Computed values

LAK run on VCr3B2 [Fmm2] (remark: doubtful: it includes the strain energy of another functional's geometry) finished: mixing energy relative to Cr2B and V2B in the I4/mcm structure = -1.662 meV per atom
r²SCAN run on V3CrB2 [#42] (remark: doubtful: the cell and its end members may not have kept one structure) finished: mixing energy relative to Cr2B and V2B in the I4/mcm structure = -1.991 meV per atom
rMS-RPBEl run on VCrB [#46] (remark: doubtful: the cell and its end members may not have kept one structure) finished: mixing energy relative to Cr2B and V2B in the I4/mcm structure = -12.14 meV per atom